Within HSE06 hybrid DFT, Y on Zr's site next to Y on Zr's site in HfZrO4 in Pc (polar orthorhombic phase, Hf and Zr in alternate (001) planes, charge -1, spin 1/2, about C1 symmetry, nucleus: Hf with 7 O at 2.09 to 2.25 Å, 2.1 Å from the atom with the most spin) (remark: this charge is never the stable one) is found to have a Voronoi spin population of the atom of -0.011 electrons, a s-orbital spin population in the atom's PAW sphere of -0.001 electrons, a p-orbital spin population in the atom's PAW sphere of -0.001 electrons and an atomic d spin population ρd (PAW sphere) of -0.012 electrons.

Within HSE06 hybrid DFT, the complex formed by a C interstitial and Mg incorporated on the Si sublattice (C_i–Mg_Si) in 4H-SiC (4H polytype, charge +1, spin 1/2, on the quasi-cubic site of Si, about Cs symmetry, nucleus: Si with 4 C at 1.88 to 1.91 Å, 2.39 Å from the atom with the most spin) (remark: the isotropic part lacks core polarization) is found to have an isotropic part of the ²⁹Si hyperfine tensor of -59.4 MHz and a b(²⁹Si) (A∥ = a + 2b) of -4.17 MHz.

Al(CH3)2* → Al(CH3)* + CH3* on Co(0001) was studied in optB88-vdW//rev-vdW-DF2 (remark: this method puts whole depositions too far uphill), where its reaction energy at infinite separation of the adsorbed species equals -0.44 eV.

Within HSE06 hybrid DFT, Ir on Ti's site in rutile TiO2 in P42/mnm (net spin 2 μB at charge +1 and 1 μB at charge 0) (remark: depends on the cell's size; such values missed their lab check) is found to have an E_rel (q = +1, from the q = 0 geometry) of 0.72 eV, a Huang–Rhys factor S for relaxation in charge state +1 from the geometry of charge state 0 of 22, an effective harmonic phonon energy of the q = +1 potential energy curve in the +1/0 configuration coordinate diagram of 24 meV, an E_rel (q = 0, from the q = +1 geometry) of 0.70 eV, a Huang–Rhys factor S for relaxation in charge state 0 from the geometry of charge state +1 of 22 and an effective harmonic phonon energy of the q = 0 potential energy curve in the +1/0 configuration coordinate diagram of 23 meV.

The reaction HI(g) → I(surface) + 1/2 H2(g) on I/ZrN(100) with 4.8 I atoms nm⁻² adsorbed on the originally clean surface (cell area 0.84 nm²) was studied in rev-vdW-DF2//r2SCAN+rVV10 (remark: not checked against measurements), where its average reaction energy from zero to this coverage equals -2.16 eV.

Within r2SCAN+rVV10, the reaction N2H4(g) + H* → N2H3* + H2(g) (exchange with a surface group; the molecule's H atom bonds to the surface group's H atom, and the rest of the molecule stays on the surface) at a surface Ga atom on H/GaN(0001) (75% H coverage of the top-layer atoms, lateral cell area 1.05 nm²) is found to have a ZPE contribution to the barrier height from an intermediate of -0.18 eV, a zero-point energy correction to the transition-state energy relative to the separated reactants of -0.06 eV, a ZPE correction to the adsorption energy of the unreacted adsorbed state of 0.10 eV and a difference in zero-point energy between the separated products and the separated reactants (products minus reactants) of -0.16 eV.

Within r2SCAN ΔSCF on r2SCAN+rVV10 geometries, a C atom (in C4F5; bonded to 2 F and C) of reacted hexafluorobutadiene (split into F (on Hf) and C4F5 (on O)) on hydroxylated monoclinic HfO2(-111), with 2.3 terminal OH, 2.3 bridging OH and 2.3 H2O per nm² (coverage 0.76 per nm²) (remark: not checked against measurements; other products may be lower) is found to have an initial-state C 1s binding energy shift with respect to C bound to 2 F and another C in gaseous C4F6 of -0.94 eV.

Within GGA-PBEsol, antipolar orthorhombic (Pbca) HfO2 with Y on 6.25% of the cation sites and Ta on 6.25% of the cation sites (clamped to the polar phase's (001) plane at 0% biaxial strain, in its own lowest orientation, one quasi-random Hf28Y2Ta2O64 cell) (remark: not checked against measurements) is found to have a shortest pseudocubic lattice parameter of 5.007 angstrom, an intermediate pseudocubic lattice constant of 5.029 angstrom and a largest of the three pseudocubic cell lengths of 5.235 angstrom.

Within HSE06-D3(BJ) on r2SCAN+rVV10 geometries, one O atom on free-standing monolayer h-BN with a Stone–Wales defect (relaxed defect has out-of-plane asymmetry, one face labeled upper, at the transition state for passing through it) (remark: bonds of the sheet break open; the atom heals the defect) is found to have a theoretical gap between the highest occupied and lowest unoccupied states at Γ for a sheet supercell of 72 atoms of 4.90 eV.

Within rev-vdW-DF2, substitutional Ir at a site 1.2 Å below the Rh(110) surface (remark: this method missed its lab check on pure metals) is found to have a substitution energy of Ir for Rh relative to bulk Ir and bulk Rh of -0.10 eV and an energy of segregation from the corresponding site 5.2 Å deep to this site (negative if favorable) of -0.05 eV.

F incorporated on the O sublattice (F_O) in theta-Al2O3 (O site, CN = 3 (Al), d_avg = 1.79 Å, M = 0 μB (q = +1), 1 μB (q = 0), metastable at q = +1) was studied in HSE06 hybrid DFT (remark: one charge is never the lowest (negative U)), where its (+/0) defect level above the top of the valence band equals 5.94 eV and its (+/0) defect level below the bottom of the conduction band equals 0.64 eV.

Within r2SCAN-D4//ωB97X-D3(BJ), the product complex of the gas-phase reaction Hf(MeCp)2(CH3)2 + Si(OH)(CH3)(OSiH3)2 → Hf(OSi(CH3)(OSiH3)2)(MeCp)(CH3)2 + MeCpH (singlet; second reactant: a molecular model of a silanol beside a methyl; surface modeled: a low-k organosilicate; MeCpH: 1-methylcyclopentadiene) (remark: not checked against measurements) is found to have an enthalpy relative to the separated reactants at 298 K of -46.6 kJ mol⁻¹.

Interstitial Pt (Pt_i) in ferroelectric LiTaO3 was studied in r2SCAN with HSE06 band edges (remark: a lower state may be missing; a further charge may be stable; the carriers may be the host's own; a charge may not be stable; the guest may have taken a host atom's site), where its highest thermodynamically stable charge state equals 6 e.

the reaction Hf(cyclo[CCHCHCHCH])(CH3)2(Cp)* → Hf(CH3)2(Cp)* + cyclo[CCHCHCHCH]* on Hf/N-terminated HfN(100) was studied in r2SCAN+rVV10//rev-vdW-DF2 (remark: this method puts whole depositions too far uphill), where its reaction energy at infinite separation of the adsorbed species equals 0.31 eV.

gaseous WO(OH)Cl2F was studied in ωB97X-D3(BJ), where its μ_tot equals 2.97 D.

the surface reaction Ta(CH3O)(NH2)(ads) + H(ads) → Ta(NH2)(ads) + CH3OH(ads) on N-terminated ε-TaN(10-11) was studied in harmonic transition-state theory on rev-vdW-DF2 (remark: this method missed its lab check on barriers; the saddle is only one stage's, and another may be higher; DFT didn't follow the whole path), where its log10 of the forward rate constant in site⁻¹ s⁻¹ at 200 °C and unit coverages equals -19.5, its log10 of the forward rate constant in site⁻¹ s⁻¹ at 300 °C and unit coverages equals -13.8, its log10 of the forward rate constant in site⁻¹ s⁻¹ at 400 °C and unit coverages equals -9.8 and its log10 kb (s⁻¹ per site, unit coverages) at 300 °C equals 4.9.

a Si dangling bond backed by two C and one O near the interface of SiO2 on the (001) face of 3C-SiC (0.8 Å into the 3C-SiC from interface 2) was studied in TASK (remark: one site in one model; one charge is only metastable; the same calculation in HSE06 failed its lab check), where its transition level above valence band of 3C-SiC (0/-1) equals 2.77 eV.

the gas-phase reaction ScCl2(OMe) → ScCl2 + OMe was studied in a collision-limit estimate on ωB97M-V//PBE0-D3(BJ) (remark: not checked against measurements; unsure, as CCSD(T) disagrees), where its upper limit of log10 k∞ (k∞ in s⁻¹) at 200 °C equals -34.4, its upper limit of log10 k∞ (k∞ in s⁻¹) at 300 °C equals -25.2 and its upper limit of log10 k∞ (k∞ in s⁻¹) at 400 °C equals -18.8.

Within r2SCAN on r2SCAN+rVV10 geometries, the reaction Ge-Ge + HF → Ge-F + H-Ge of one molecule with one Ge-Ge bond in amorphous GeSe (at one 2.53 Å bond picked as typical, with the attacked Ge bonded to 2 Se and 2 Ge, and the leaving Ge to 2 Se and 2 Ge at angles of 95°, 108° and 139° to the bond) (remark: the same calculation in r2SCAN+rVV10 missed its lab check on reaction energies; a learned potential made the glass; other bonds change too) is found to have a reaction energy relative to the gas-phase molecule and the pristine glass (negative = exothermic) of 0.44 eV.

The complex formed by interstitial Li and substitutional In (Li_i–In_Ge) in diamond-cubic Ge (at the measured lattice, charge 0, C3v symmetry, local vibrational mode: the 2nd highest of 2, 2-fold degenerate) was studied in HSE06 hybrid DFT, where its harmonic mode frequency ω (64-site supercell, Brillouin zone sampled at one point) equals 350 1/cm.

Within detailed balance with unit sticking on rev-vdW-DF2, SiCl3I adsorbed on Mo/Si-terminated tetragonal MoSi2(110) (remark: this method missed its lab check on binding energies) is found to have a common logarithm of the desorption rate coefficient k_des in s⁻¹ at 200 °C of -7.2, a common logarithm of the desorption rate coefficient k_des in s⁻¹ at 300 °C of -3.1 and a common logarithm of the desorption rate coefficient k_des in s⁻¹ at 400 °C of -0.3.

Within r2SCAN meta-GGA, Sn on Ga's site next to W on In's site in InGaZnO4 in P2/m (with its cations ordered, on the In site with 6 O neighbours at a mean 2.19 Å, net spin 1 μB at charge +3 and 2 μB at charge +2) (remark: the same atoms are lower as another defect; the pair isn't bound at some charges; such barriers missed their lab check, and real ones can be far lower) is found to have a classical barrier for hole capture at charge state +2 (configuration-coordinate diagram) of 0.14 eV.

the Mg-doped (11-22)[1-100] symmetric tilt grain boundary in hcp Ru (GB solute coverage = 1.06 atoms nm⁻²) was studied in RPBE (remark: the same calculation in r2SCAN missed its lab check), where its segregation energy at the most stable site, relative to the most stable site in bulk Ru (negative = bound) equals -0.46 eV.

Within r2SCAN+rVV10, a Cl atom (bonded to Si, and to Al of the surface) of intact adsorbed SiMe3Cl on partially F-terminated AlN(0001) (three F to every four top Al atoms) (coverage 1.00 × 10¹⁴ cm⁻²) (remark: the slab has an unscreened polarization field; at best metastable, as a reacted form is lower; a bond of the surface opens) is found to have a d_Cl-Si of 2.15 angstrom, a Cl–Al(surf) bond length of 2.33 angstrom and a height along the surface normal, measured from the adsorbate-free slab's topmost heavy atom of 0.5 angstrom.

the decomposition of surface-bound Si3H8 to surface-bound SiH3SiHSiH3 and H on Si-terminated PtSi(011) (b < a < c) bearing an F precoverage of 5.1 per nm² (A = 1.58 nm²) was studied in harmonic transition-state theory on r2SCAN+rVV10//rev-vdW-DF2 (remark: the same calculation in rev-vdW-DF2 missed its lab check on clean surfaces' barriers), where its log10 kb (s⁻¹ per site, unit coverages) at 300 °C equals 9.6.

Si on Hf's site next to a vacancy of Hf in HfSiO4 in I41/amd (charge -1, spin 1/2, about C1 symmetry) was studied in r2SCAN on HSE06 geometries, where its total spin-up minus spin-down population of the Hf atoms equals -0.01 electrons, its total spin-up minus spin-down population of the O atoms equals 1.02 electrons and its total spin-up minus spin-down population of the Si atoms equals -0.01 electrons.

Within r2SCAN+rVV10, the band of the O-H stretch of hydrogen-bonded OH bonded to Hf and two La (one mode per cell) at the reacting site before the step O-HfCl3* + H2O → O-HfCl2(OH)* + HCl (earlier: HfCl4 binds at O-H and loses Cl as HCl) on hydroxylated hexagonal La2O3(0001), with 10.0 OH per nm² (1.2 nm² cell) (remark: one of several forms of this termination) is found to have an average length of the stretching bonds of 0.972 angstrom, a Cartesian harmonic force constant k coupling the two atoms along their bond of 44.5 eV/Å² and a HB length (H...O) of 2.09 angstrom.

Within rev-vdW-DF2//r2SCAN+rVV10, the reaction Mg(CH3COO)* + F* + CH3COOH(g) → Mg(CH3COO)2* + HF(g) at a top Mg atom (originally bonded to 5 F) on MgF2(110) (cell area 1.58 nm²) (remark: not checked against measurements; a state may be metastable) is found to have a ligand uptake energy (negative = exothermic) of 0.23 eV.

Ru in place of Sc at the Σ11 (113)[1-10] symmetric tilt boundary of an L1_2 Al3Sc bicrystal (area per solute atom of 1.11 nm²) was studied in r2SCAN meta-GGA (remark: not checked against measurements), where its minimum segregation energy over all sites, relative to a substitutional site in bulk Al3Sc (negative if bound) equals -1.17 eV.

the H2* + F* → HF* + H* step on Al/Rh-terminated RhAl(110) bearing a F precoverage of 9.9 atoms per nm² (A = 1.01 nm²) was studied in harmonic transition-state theory on r2SCAN+rVV10//rev-vdW-DF2 (remark: the same calculation in rev-vdW-DF2 missed its lab check on clean surfaces' barriers; the surface itself rearranges; the layer rearranges into a lower form than its reference; the layer has a lower arrangement that the search missed; the barrier may be too high, as the path starts above the reactants' lowest state; the search may have missed a lower arrangement of the layer; may include a further rebuilding of the surface; only an estimate, as no saddle converged), where its log10 kb (s⁻¹ per site, unit coverages) at 300 °C equals 4.9.

Within r2SCAN+rVV10 on rescaled r2SCAN geometries, the V_Nb–O complex in Nb4N3 in #139 (energetically most favorable Nb site) (remark: not checked against measurements; the lowest interstitial has a host atom off its site, which may take a high barrier to reach; in the undisturbed crystal it would dissolve less, bind to vacancies more strongly and perhaps move faster) is found to have a common logarithm of the vacancy content per matrix atom that puts half of the O in O–vacancy complexes at 100 °C of -19.7, a common logarithm of the vacancy content per matrix atom that puts half of the O in O–vacancy complexes at 400 °C of -10.8 and a common logarithm of the vacancy content per matrix atom that puts half of the O in O–vacancy complexes at 800 °C of -6.7.

Within ωB97X-D3(BJ), the gas-phase ligand exchange GeH2(CH3)2 + Al(CH3)3 → GeH(CH3)3 + AlH(CH3)2 is found to have an activation entropy at 298 K and 1 bar relative to the separated reactants on the singlet surface of -182.0 J/(mol K) and a zero-point energy of the singlet transition state relative to the separated reactants of 9.1 kJ mol⁻¹.